{"formula": "interstitial H in amorphous In-Si oxide (In:Si = 5:1)", "case": "155-atom sample no. 1", "xc": "r²SCAN + transition-state theory", "remark": "a learned potential made the glass; the activation energy is too high, to judge by measurements on In-Ga-Zn oxides", "activation energy E_a for diffusion of the defect with charge +1 between 100 and 400 °C [eV]": 1.18, "log₁₀(D₀ / cm² s⁻¹) for charge state +1, 100–400 °C": -1.9}
{"formula": "interstitial H in amorphous In-W oxide (In:W = 5:1)", "case": "165-atom sample no. 2", "xc": "HSE06 + transition-state theory with r²SCAN prefactors", "remark": "a learned potential made the glass; the activation energy is too high, to judge by measurements on In-Ga-Zn oxides", "activation energy E_a for diffusion of the defect with charge +1 between 100 and 400 °C [eV]": 1.66, "log₁₀(D₀ / cm² s⁻¹) for charge state +1, 100–400 °C": -1.0}
{"formula": "amorphous indium gallium magnesium oxide (In:Ga:Mg = 1:1:1 in atomic ratio) with interstitial hydrogen", "case": "154-atom cell, configuration 5", "xc": "HSE06 + transition-state theory with r²SCAN prefactors", "remark": "a learned potential made the glass; the activation energy is too high, to judge by measurements on In-Ga-Zn oxides", "activation energy E_a for diffusion of the defect with charge +1 between 100 and 400 °C [eV]": 1.95, "log₁₀(D₀ / cm² s⁻¹) for charge state +1, 100–400 °C": 0.3}
{"formula": "interstitial H in amorphous In-Al-Zn oxide (In:Al:Zn = 3:1:2)", "case": "154-atom sample no. 1", "xc": "HSE06 + transition-state theory with r²SCAN prefactors", "remark": "a learned potential made the glass; the activation energy is too high, to judge by measurements on In-Ga-Zn oxides", "activation energy E_a for diffusion of the defect with charge +1 between 100 and 400 °C [eV]": 1.25, "log₁₀(D₀ / cm² s⁻¹) for charge state +1, 100–400 °C": -1.4}
{"formula": "interstitial H in amorphous In-Ge oxide (In:Ge = 5:1)", "case": "155-atom sample no. 1", "xc": "HISS + transition-state theory with r²SCAN prefactors", "remark": "a learned potential made the glass; the activation energy is too high, to judge by measurements on In-Ga-Zn oxides", "activation energy E_a for diffusion of the defect with charge +1 between 100 and 400 °C [eV]": 0.83, "log₁₀(D₀ / cm² s⁻¹) for charge state +1, 100–400 °C": -2.1}